ωB97M-V/SMD//B3LYP-D4 predicts that Si–N bond cleavage in the silicon nitride cluster model SiF3-N(SiH3)2 by HF with HCl in aqueous solution (associative reaction path, 1 M etchant as a preformed complex, 3 added explicit waters) (remark: this method missed its lab check) has an electronic energy ΔE of the prereaction complex referenced to the free reactants of -30.7 kJ/mol, an electronic energy of the first transition state (Si-F bond formation) relative to the separated reactants of -30.0 kJ/mol, a relative electronic energy of the first intermediate (adduct, separated reactants = 0) of -58.2 kJ/mol, an electronic energy of the second saddle point (H transfer) relative to the separated-reactant asymptote of -38.8 kJ/mol, an electronic energy of the second intermediate (adduct) relative to the isolated reactants of -79.2 kJ/mol and an electronic energy of the third transition state relative to the separated reactants (Si-O forms and H transfer) of -70.7 kJ/mol.

ωB97M-V/SMD//B3LYP-D4 gives the aqueous cleavage of the In-N bond of [In(OH)3-NH2]⁻ (a cluster model of InN in an alkali) by acid hydrolysis with H3O⁺ (hydrolysis reaction, 3 additional explicit waters, etchant concentration 1 mol/L) (remark: this method missed its lab check; includes the metal's uptake of water; the metal may hold too few waters) an electronic energy ΔE of the prereaction complex referenced to the free reactants of -203.3 kJ/mol, a transition-state electronic energy for In–N bond cleavage relative to separated reactants of -150.1 kJ/mol and a ΔEel(separated reactants → product complex) of -177.9 kJ/mol.

ωB97M-V/SMD//B3LYP-D4 predicts that the aqueous cleavage of the Si-N bond of Si(OH)2-NH in the ring Si(OH)2NH(SiH2NH) (a cluster model of silicon nitride) by HF (3 further explicit waters, etchant at 1 mol/L, direct path with no adduct) (remark: this method missed its lab check) has an electronic energy ΔE of the prereaction complex referenced to the free reactants of -54.3 kJ/mol, an electronic energy of the transition state relative to the separated reactants (Si-F forms and Si-N breaks) of -45.0 kJ/mol and a ΔEel(separated reactants → product complex) of -170.4 kJ/mol.

ωB97M-V/SMD//B3LYP-D4 gives the aqueous cleavage of the W-O bond of WO2(OH)-OWO2OH (a cluster model of WO3) by H3PO4 (3 further explicit waters, etchant at 1 mol/L, a path on which the metal first binds the new group) (remark: this method missed its lab check; includes the metal's uptake of water; the metal may hold too few waters; forms with a further bridge, which can be much lower, were left out) an electronic energy ΔE of the prereaction complex referenced to the free reactants of -111.1 kJ/mol, an electronic energy of the first transition state (W-O bond formation) relative to the separated reactants of -110.3 kJ/mol, an electronic energy ΔE of intermediate 1 (bond unbroken, new ligand other than H₂O on the metal centre) with respect to the free reactants of -118.7 kJ/mol, an electronic energy of the second transition state (formation of the W–O bond) with respect to the isolated reactants of -91.4 kJ/mol, a second-intermediate electronic energy (bond not yet cleaved, incoming non-water group coordinated to the metal, zero at infinitely separated reactants) of -91.9 kJ/mol and a ΔEel(separated reactants → product complex) of -71.3 kJ/mol.

ωB97M-V/SMD//B3LYP-D4 gives the aqueous cleavage of the Si-Si bond of Si(SiH3)2(OH)-SiH3 (a cluster model of silicon) by HF (2 further explicit waters, etchant at 1 mol/L, associative path) (remark: this method missed its lab check) an electronic energy ΔE of the prereaction complex referenced to the free reactants of -31.3 kJ/mol, a ΔE_elec of TS1 (Si–F formation, 2 H transfers) vs. separated reactants of 14.2 kJ/mol, an E_elec rel. to isolated reactants (INT, adduct) of 7.8 kJ/mol, an electronic energy of the second transition state relative to the separated reactants (Si-Si breaks and 2 H transfers) of 50.7 kJ/mol and a ΔEel(separated reactants → product complex) of -131.7 kJ/mol.

ωB97M-V/SMD//B3LYP-D4 predicts that the breaking of the Si–Cl bond in SiCl3-Cl by aqueous OH⁻ (3 extra explicit H2O, [etchant] = 1 M, associative pathway) (remark: this method missed its lab check) has an electronic energy ΔE of the prereaction complex referenced to the free reactants of -14.1 kJ/mol, an Eel(TS1) − Eel(separated reactants) for Si–O bond formation with H transfer of -6.9 kJ/mol, an E_elec rel. to isolated reactants (INT, adduct) of -163.3 kJ/mol, an electronic energy change from the isolated reactants to transition state 2 (Si-Cl bond dissociation) of -162.3 kJ/mol and a ΔEel(separated reactants → product complex) of -193.7 kJ/mol.

ωB97M-V/SMD//B3LYP-D4 predicts that the aqueous cleavage of the Si-O bond of SiF3-OSi(OH)3 (a cluster model of SiO2) by NH2O⁻ (3 further explicit waters, etchant at 1 mol/L, associative path) (remark: this method missed its lab check) has an electronic energy ΔE of the prereaction complex referenced to the free reactants of -110.7 kJ/mol, an Eel(TS1) − Eel(separated reactants) for Si–O bond formation with H transfer of -109.3 kJ/mol, a relative electronic energy of the first intermediate (adduct, separated reactants = 0) of -167.2 kJ/mol, an electronic energy of the second transition state (formation of the Si–O bond) with respect to the isolated reactants of -139.5 kJ/mol, an electronic energy of the second intermediate (adduct) relative to the isolated reactants of -156.2 kJ/mol and an E_elec(TS3, H transfer) − ΣE_elec(isolated reactants) of -149.9 kJ/mol.

ωB97M-V/SMD//B3LYP-D4 gives the aqueous cleavage of the Si-O bond of Si(OH)F2-OSiH3 (a cluster model of SiO2) by NH3 (3 further explicit waters, etchant at 1 mol/L, associative path) (remark: this method missed its lab check) an electronic energy ΔE of the prereaction complex referenced to the free reactants of -65.6 kJ/mol, an electronic energy of the first transition state (Si-N bond formation) relative to the separated reactants of -36.7 kJ/mol, a relative electronic energy of the first intermediate (adduct, separated reactants = 0) of -68.2 kJ/mol, an electronic energy of the second transition state (formation of the Si–O bond) with respect to the isolated reactants of -40.2 kJ/mol, an electronic energy of the second intermediate (adduct) relative to the isolated reactants of -60.9 kJ/mol and a TS3 electronic energy relative to the sum of the isolated reactant energies (3-fold H transfer) of -21.3 kJ/mol.

ωB97M-V/SMD//B3LYP-D4 predicts that the ring-opening reaction between aqueous OH⁻ and the strained-SiO2 model compound Si(OH)2O(SiH2O)2 via Si–O scission at Si(OH)2-O (3 extra explicit H2O, [etchant] = 1 M, associative pathway) (remark: this method missed its lab check) has an electronic energy ΔE of the prereaction complex referenced to the free reactants of -93.0 kJ/mol, a ΔE_elec of TS1 (Si–O formation, 2 H transfers) vs. separated reactants of -33.6 kJ/mol, an E_elec rel. to isolated reactants (INT, adduct) of -82.3 kJ/mol, an electronic energy change from the isolated reactants to transition state 2 (Si-O bond dissociation) of -65.7 kJ/mol and a ΔEel(separated reactants → product complex) of -101.6 kJ/mol.

ωB97M-V/SMD//B3LYP-D4 gives HF2⁻-induced splitting of Si(SiH3)2(OH)-GeH3 (SiGe model cluster) at its Si–Ge bond under aqueous conditions (3 extra explicit H2O, [etchant] = 1 M, associative pathway) (remark: this method missed its lab check) an electronic energy ΔE of the prereaction complex referenced to the free reactants of -42.3 kJ/mol, a ΔE_elec of TS1 (Si–F formation, 2 H transfers) vs. separated reactants of -14.1 kJ/mol, a relative electronic energy of the first intermediate (adduct, separated reactants = 0) of -25.1 kJ/mol, an Eel(INT2, bond cleaved, new group on the center) − Eel(separated reactants) of -24.9 kJ/mol, an E_elec(TS3, H transfer) − ΣE_elec(isolated reactants) of -16.9 kJ/mol and a ΔEel(separated reactants → product complex) of -133.8 kJ/mol.

ωB97M-V/SMD//B3LYP-D4 predicts that the rupture of the Si–N linkage of SiF3-NHSiH3, a molecular model of silicon nitride, by HF together with acetic acid in aqueous medium (associative reaction path, 1 M etchant as a preformed complex, 3 added explicit waters) (remark: this method missed its lab check) has an electronic energy ΔE of the prereaction complex referenced to the free reactants of -34.2 kJ/mol, an Eel(TS1) − Eel(separated reactants) for Si–F bond formation with H transfer of -30.1 kJ/mol, a relative electronic energy of the first intermediate (adduct, separated reactants = 0) of -71.9 kJ/mol, an electronic energy of the second saddle point (2 H transferred) relative to the separated-reactant asymptote of -51.9 kJ/mol, an electronic energy of the second intermediate (adduct) relative to the isolated reactants of -91.0 kJ/mol and an electronic energy of transition state 3, where the silicon–oxygen bond forms, relative to infinitely separated reactants of -82.1 kJ/mol.

ωB97M-V/SMD//B3LYP-D4 gives the wet-etch step in which H2SO4 in water breaks the Si-O bond of the SiO2 cluster model Si(OH)2F-OSiH3 (associative reaction path, 1 M etchant as a preformed complex, 3 added explicit waters) (remark: this method missed its lab check) an electronic energy ΔE of the prereaction complex referenced to the free reactants of -46.2 kJ/mol, an electronic energy of the first transition state (Si-O bond formation) relative to the separated reactants of -29.8 kJ/mol, a relative electronic energy of the first intermediate (adduct, separated reactants = 0) of -33.3 kJ/mol, an electronic energy of the second saddle point (H transfer) relative to the separated-reactant asymptote of 3.5 kJ/mol, an electronic energy of the second intermediate (adduct) relative to the isolated reactants of -11.5 kJ/mol and an electronic energy of the third transition state (Si–O bond breaking) with respect to the separated reactants of -5.0 kJ/mol.

ωB97M-V/SMD//B3LYP-D4 gives the aqueous cleavage of the Si-B bond of Si(OH)3-BH3⁻ (a cluster model of boron-doped silicon) by water (3 further explicit waters, in pure water, direct path with no adduct) (remark: this method missed its lab check) an electronic energy ΔE of the prereaction complex referenced to the free reactants of -38.7 kJ/mol, an electronic energy of the first transition state relative to the separated reactants (2 H transfers) of 103.1 kJ/mol, an electronic energy of the first intermediate relative to the separated reactants (with the bond whole) of 26.9 kJ/mol, an electronic energy of the second saddle point (2 H transferred) relative to the separated-reactant asymptote of 35.6 kJ/mol, an electronic energy of the second intermediate relative to the separated reactants (with the bond whole) of -14.9 kJ/mol and an electronic energy of the third transition state relative to the separated reactants (Si-O forms, Si-B breaks and 3 H transfers) of 21.9 kJ/mol.

ωB97M-V/SMD//B3LYP-D4 gives the wet-etch step in which HF in water breaks the In-P bond of the InP cluster model InCl2(H2O)-PH2 (plus 3 explicit H2O, etchant conc. 1 M, route beginning with attachment of the incoming group to the metal) (remark: this method missed its lab check; includes the metal's uptake of water; the metal may hold too few waters) an electronic energy ΔE of the prereaction complex referenced to the free reactants of -42.9 kJ/mol, an Eel(TS1) − Eel(separated reactants) for In–F bond formation with H transfer of -28.8 kJ/mol, an electronic energy ΔE of intermediate 1 (bond unbroken, new ligand other than H₂O on the metal centre) with respect to the free reactants of -46.4 kJ/mol, an electronic energy of the second saddle point (H transfer) relative to the separated-reactant asymptote of 14.4 kJ/mol, a second-intermediate electronic energy (bond not yet cleaved, incoming non-water group coordinated to the metal, zero at infinitely separated reactants) of -62.9 kJ/mol and an electronic energy of the third transition state (In–P bond breaking) with respect to the separated reactants of -43.6 kJ/mol.

ωB97M-V/SMD//B3LYP-D4 gives the aqueous cleavage of the Si-O bond of Si(OH)F2-OSiH3 (a cluster model of SiO2) by water (helped by ethylenediamine) (3 further explicit waters, etchant at 1 mol/L, associative path) (remark: this method missed its lab check) an electronic energy ΔE of the prereaction complex referenced to the free reactants of -79.3 kJ/mol, an Eel(TS1) − Eel(separated reactants) for Si–O bond formation with H transfer of -43.2 kJ/mol, an E_elec rel. to isolated reactants (INT, adduct) of -80.2 kJ/mol, an electronic energy change from the isolated reactants to transition state 2 (Si-O bond dissociation) of -54.4 kJ/mol and a ΔEel(separated reactants → product complex) of -80.4 kJ/mol.

ωB97M-V/SMD//B3LYP-D4 gives the cleavage of the Ge–Si bond by aqueous F⁻ in the Ge(SiH3)(OH)2-SiH3 cluster model of SiGe (3 extra explicit H2O, [etchant] = 1 M, associative pathway) (remark: this method missed its lab check) an electronic energy ΔE of the prereaction complex referenced to the free reactants of -49.2 kJ/mol, an electronic energy of the first transition state (Ge-F bond formation) relative to the separated reactants of -28.2 kJ/mol, a relative electronic energy of the first intermediate (adduct, separated reactants = 0) of -38.2 kJ/mol, an electronic energy change from the isolated reactants to transition state 2 (Ge-Si bond dissociation) of 51.1 kJ/mol, an Eel(INT2, bond cleaved, new group on the center) − Eel(separated reactants) of 54.7 kJ/mol and an E_elec(TS3, H transfer) − ΣE_elec(isolated reactants) of 70.9 kJ/mol.

ωB97M-V/SMD//B3LYP-D4 gives the aqueous oxidation of the Si-Si bond of SiH(SiH3)F-SiH3 (a cluster model of silicon) by peracetic acid (3 further explicit waters, etchant at 1 mol/L, multistep oxidation) (remark: this method missed its lab check) an electronic energy ΔE of the prereaction complex referenced to the free reactants of -32.2 kJ/mol, a ΔE_elec of TS1 (Si–O formation, 2 H transfers) vs. separated reactants of -11.4 kJ/mol, an E_elec rel. to isolated reactants (INT, adduct) of -17.6 kJ/mol, an electronic energy of the second transition state relative to the separated reactants (Si-O forms, Si-Si breaks, O-O breaks and 2 H transfers) of 21.7 kJ/mol and a ΔEel(separated reactants → product complex) of -573.6 kJ/mol.

ωB97M-V/SMD//B3LYP-D4 gives the aqueous cleavage of the Si-F bond of Si(OSiH3)(OH)2-F (a cluster model of fluorinated SiO2) by water (helped by HF) (3 further explicit waters, etchant at 1 mol/L, associative path) (remark: this method missed its lab check) an electronic energy ΔE of the prereaction complex referenced to the free reactants of -44.4 kJ/mol, an Eel(TS1) − Eel(separated reactants) for Si–O bond formation with H transfer of -3.0 kJ/mol, an E_elec rel. to isolated reactants (INT, adduct) of -20.3 kJ/mol, an electronic energy of TS2 (Si-F bond cleavage and H transfer) relative to the separated reactants of 2.1 kJ/mol and a ΔEel(separated reactants → product complex) of -21.9 kJ/mol.

ωB97M-V/SMD//B3LYP-D4 gives the reaction of H3O⁺(aq) with the SiCN model cluster Si(OH)3-N(CH3)2 that hydrolyzes the Si–N bond (3 extra explicit H2O, [etchant] = 1 M, associative pathway) (remark: this method missed its lab check) an electronic energy ΔE of the prereaction complex referenced to the free reactants of -104.1 kJ/mol, an electronic energy of the first transition state (Si-O bond formation) relative to the separated reactants of -93.4 kJ/mol, an E_elec rel. to isolated reactants (INT, adduct) of -106.9 kJ/mol, an electronic energy of the second transition state (Si–N bond breaking with 4 hydrogen transfers) with respect to the isolated reactants of -60.3 kJ/mol and a ΔEel(separated reactants → product complex) of -171.6 kJ/mol.

ωB97M-V/SMD//B3LYP-D4 predicts that the aqueous cleavage of the Y-O bond of Y(OH)2(H2O)-OY(OH)2(H2O) (a cluster model of Y2O3) by H3PO4 (3 further explicit waters, etchant at 1 mol/L, a path on which the metal first binds the new group) (remark: this method missed its lab check; includes the metal's uptake of water; the metal may hold too few waters; forms with a further bridge, which can be much lower, were left out) has an electronic energy ΔE of the prereaction complex referenced to the free reactants of -214.8 kJ/mol, an electronic energy ΔE of intermediate 1 (bond unbroken, new ligand other than H₂O on the metal centre) with respect to the free reactants of -241.8 kJ/mol, an electronic energy of the second saddle point (H transfer) relative to the separated-reactant asymptote of -235.6 kJ/mol, a second-intermediate electronic energy (bond not yet cleaved, incoming non-water group coordinated to the metal, zero at infinitely separated reactants) of -251.1 kJ/mol, an electronic energy of transition state 3, where the yttrium–oxygen bond forms, relative to infinitely separated reactants of -236.2 kJ/mol and an electronic energy of the third intermediate relative to the separated reactants (with the bond whole and a new group other than water on the metal) of -241.6 kJ/mol.

ωB97M-V/SMD//B3LYP-D4 predicts that H3PO4-assisted hydrolysis of the Si–N bond in the silicon nitride cluster model Si(NH2)(OH)2-NHSiH3 in aqueous solution (3 extra explicit H2O, [etchant] = 1 M, associative pathway) (remark: this method missed its lab check) has an electronic energy ΔE of the prereaction complex referenced to the free reactants of -80.3 kJ/mol, an electronic energy of the first transition state (Si-O bond formation) relative to the separated reactants of -57.3 kJ/mol, a relative electronic energy of the first intermediate (adduct, separated reactants = 0) of -88.3 kJ/mol, an electronic energy of the second saddle point (H transfer) relative to the separated-reactant asymptote of -69.3 kJ/mol, an electronic energy of the second intermediate (adduct) relative to the isolated reactants of -77.9 kJ/mol and an E_elec(TS3, H transfer) − ΣE_elec(isolated reactants) of -67.4 kJ/mol.

ωB97M-V/SMD//B3LYP-D4 predicts that the aqueous cleavage of the Si-F bond of Si(OSiH3)2(OH)-F (a cluster model of fluorinated SiO2) by OH⁻ (3 extra explicit H2O, [etchant] = 1 M, associative pathway) (remark: this method missed its lab check) has an electronic energy ΔE of the prereaction complex referenced to the free reactants of -99.3 kJ/mol, a ΔE_elec of TS1 (Si–O formation, 2 H transfers) vs. separated reactants of -47.1 kJ/mol, an E_elec rel. to isolated reactants (INT, adduct) of -114.3 kJ/mol, an electronic energy change from the isolated reactants to transition state 2 (Si-F bond dissociation) of -97.7 kJ/mol and a ΔEel(separated reactants → product complex) of -115.5 kJ/mol.

ωB97M-V/SMD//B3LYP-D4 gives aqueous Si-N bond rupture in the Si(OSiH3)2(NH2)-NHSiH3 cluster model of Si oxynitride with HF and H3O⁺ as co-reactants (associative reaction path, 1 M etchant as a preformed complex, 3 added explicit waters) (remark: this method missed its lab check) an electronic energy ΔE of the prereaction complex referenced to the free reactants of -84.6 kJ/mol, a ΔE_elec of TS1 (Si–F formation, 2 H transfers) vs. separated reactants of -76.9 kJ/mol, a relative electronic energy of the first intermediate (adduct, separated reactants = 0) of -130.8 kJ/mol, an electronic energy of the second saddle point (H transfer) relative to the separated-reactant asymptote of -115.2 kJ/mol, an electronic energy of the second intermediate (adduct) relative to the isolated reactants of -135.8 kJ/mol and an electronic energy of transition state 3, where the silicon–oxygen bond forms, relative to infinitely separated reactants of -130.7 kJ/mol.

ωB97M-V/SMD//B3LYP-D4 predicts that Si(OSiH3)3–OSiH3 + H2O (aqueous Si–O cleavage, SiO2 cluster model) (microsolvated by 3 additional waters, in pure water, associative channel) (remark: this method missed its lab check) has an electronic energy ΔE of the prereaction complex referenced to the free reactants of -26.3 kJ/mol, an electronic energy of the first transition state (Si-O bond formation) relative to the separated reactants of -4.6 kJ/mol, a relative electronic energy of the first intermediate (adduct, separated reactants = 0) of -10.0 kJ/mol, an electronic energy of the second saddle point (H transfer) relative to the separated-reactant asymptote of 19.2 kJ/mol, an electronic energy of the second intermediate (adduct) relative to the isolated reactants of 12.9 kJ/mol and an electronic energy at the third saddle point (breaking Si···O bond, transfer of H) with the separated reactants taken as zero of 15.3 kJ/mol.

ωB97M-V/SMD//B3LYP-D4 predicts that the aqueous cleavage of the Si-C bond of Si(OH)3-CH2SiH3 (a cluster model of SiC or SiCO) by two HF (associative reaction path, 1 M etchant as a preformed complex, 3 added explicit waters) (remark: this method missed its lab check) has an electronic energy ΔE of the prereaction complex referenced to the free reactants of -43.4 kJ/mol, an electronic energy of the first transition state (Si-F bond formation) relative to the separated reactants of -4.8 kJ/mol, an E_elec rel. to isolated reactants (INT, adduct) of -19.0 kJ/mol, an electronic energy of TS2 (Si-C bond cleavage and H transfer) relative to the separated reactants of 97.0 kJ/mol and a ΔEel(separated reactants → product complex) of -134.3 kJ/mol.

ωB97M-V/SMD//B3LYP-D4 predicts that the aqueous cleavage of the Si-N bond of SiF3-NHSiH3 (a cluster model of silicon nitride) by OH⁻ (3 further explicit waters, etchant at 1 mol/L, associative path) (remark: this method missed its lab check) has an electronic energy ΔE of the prereaction complex referenced to the free reactants of -59.8 kJ/mol, an Eel(TS1) − Eel(separated reactants) for Si–O bond formation with H transfer of -30.3 kJ/mol, a relative electronic energy of the first intermediate (adduct, separated reactants = 0) of -158.5 kJ/mol, an electronic energy of the second saddle point (H transfer) relative to the separated-reactant asymptote of -79.5 kJ/mol, an electronic energy of the second intermediate (adduct) relative to the isolated reactants of -94.5 kJ/mol and an E_elec(TS3, H transfer) − ΣE_elec(isolated reactants) of -91.5 kJ/mol.

ωB97M-V/SMD//B3LYP-D4 predicts that cleavage by F⁻ in water of the Si–N bond of a corner Si(NH2)-NH unit in the silicon nitride cage cluster Si4(NH)6 with its remaining corners capped by H (3 extra explicit H2O, [etchant] = 1 M, associative pathway) (remark: this method missed its lab check) has an electronic energy ΔE of the prereaction complex referenced to the free reactants of -51.0 kJ/mol, an electronic energy of the first transition state (Si-F bond formation) relative to the separated reactants of -24.7 kJ/mol, a relative electronic energy of the first intermediate (adduct, separated reactants = 0) of -45.0 kJ/mol, an electronic energy of the second saddle point (H transfer) relative to the separated-reactant asymptote of -19.2 kJ/mol, an electronic energy of the second intermediate (adduct) relative to the isolated reactants of -32.9 kJ/mol and an electronic energy of INT3 (adduct) relative to the separated reactants of -33.5 kJ/mol.

ωB97M-V/SMD//B3LYP-D4 gives the aqueous cleavage of the B-O bond of B(OH)2-OPO(OH)2 (a cluster model of borophosphosilicate glass) by water (helped by H3PO4) (3 extra explicit H2O, [etchant] = 1 M, associative pathway) (remark: this method missed its lab check) an electronic energy ΔE of the prereaction complex referenced to the free reactants of -62.4 kJ/mol, an electronic energy of the first transition state (B-O bond formation) relative to the separated reactants of -49.0 kJ/mol, a relative electronic energy of the first intermediate (adduct, separated reactants = 0) of -77.8 kJ/mol, an electronic energy of the second saddle point (H transfer) relative to the separated-reactant asymptote of -63.6 kJ/mol, an electronic energy of the second intermediate (adduct) relative to the isolated reactants of -62.6 kJ/mol and an electronic energy of the third transition state (B–O bond breaking) with respect to the separated reactants of -48.7 kJ/mol.

ωB97M-V/SMD//B3LYP-D4 predicts that acetic acid-induced Ta–O scission in TaO(OH)2-OTaO(OH)2 (a cluster mimicking Ta2O5) in aqueous medium (plus 3 explicit H2O, etchant conc. 1 M, route beginning with attachment of the incoming group to the metal) (remark: this method missed its lab check; includes the metal's uptake of water; the metal may hold too few waters; forms with a further bridge, which can be much lower, were left out) has an electronic energy ΔE of the prereaction complex referenced to the free reactants of -133.0 kJ/mol, an electronic energy of the first transition state (Ta-O bond formation) relative to the separated reactants of -126.4 kJ/mol, an electronic energy ΔE of intermediate 1 (bond unbroken, new ligand other than H₂O on the metal centre) with respect to the free reactants of -170.6 kJ/mol, an electronic energy of the second saddle point (H transfer) relative to the separated-reactant asymptote of -145.1 kJ/mol, a second-intermediate electronic energy (bond not yet cleaved, incoming non-water group coordinated to the metal, zero at infinitely separated reactants) of -161.2 kJ/mol and an electronic energy of the third transition state (Ta–O bond breaking) with respect to the separated reactants of -96.7 kJ/mol.

ωB97M-V/SMD//B3LYP-D4 gives NH3-assisted hydrolysis of the Si–N bond in the silicon nitride cluster model SiF3-NHSiH3 in aqueous solution (3 extra explicit H2O, [etchant] = 1 M, associative pathway) (remark: this method missed its lab check) an electronic energy ΔE of the prereaction complex referenced to the free reactants of -30.8 kJ/mol, a relative electronic energy of the first intermediate (adduct, separated reactants = 0) of -61.6 kJ/mol, an electronic energy of the second saddle point (2 H transferred) relative to the separated-reactant asymptote of -50.4 kJ/mol, an electronic energy of the second intermediate (adduct) relative to the isolated reactants of -115.4 kJ/mol, an E_elec(TS3, H transfer) − ΣE_elec(isolated reactants) of -66.2 kJ/mol and an electronic energy of INT3 (adduct) relative to the separated reactants of -79.8 kJ/mol.

ωB97M-V/SMD//B3LYP-D4 predicts that HF-mediated Si–O cleavage in the SiF3-OAs(OH)2 model of arsenic-doped oxide in aqueous solution (3 extra explicit H2O, [etchant] = 1 M, associative pathway) (remark: this method missed its lab check) has an electronic energy ΔE of the prereaction complex referenced to the free reactants of -28.7 kJ/mol, an Eel(TS1) − Eel(separated reactants) for Si–F bond formation with H transfer of -21.8 kJ/mol, a relative electronic energy of the first intermediate (adduct, separated reactants = 0) of -71.9 kJ/mol, an electronic energy of the second transition state (formation of the Si–O bond) with respect to the isolated reactants of -43.8 kJ/mol, an electronic energy of the second intermediate (adduct) relative to the isolated reactants of -63.5 kJ/mol and an E_elec(TS3, H transfer) − ΣE_elec(isolated reactants) of -62.4 kJ/mol.

ωB97M-V/SMD//B3LYP-D4 gives water-induced rupture of the Ge–Ge bond in the model germanium cluster Ge(GeH3)(OH)2-GeH3 with the aid of HF in aqueous medium (microsolvated by 3 additional H2O, c(etchant) = 1 mol/L, direct path without an adduct) (remark: this method missed its lab check) an electronic energy ΔE of the prereaction complex referenced to the free reactants of -50.9 kJ/mol, an electronic energy of the first transition state relative to the separated reactants (Ge-O forms, Ge-Ge breaks and 3 H transfers) of 85.6 kJ/mol, an Eel(INT, bond broken, new group on the center) − Eel(separated reactants) of 82.0 kJ/mol, an electronic energy of the second saddle point (2 H transferred) relative to the separated-reactant asymptote of 88.0 kJ/mol and a ΔEel(separated reactants → product complex) of -41.8 kJ/mol.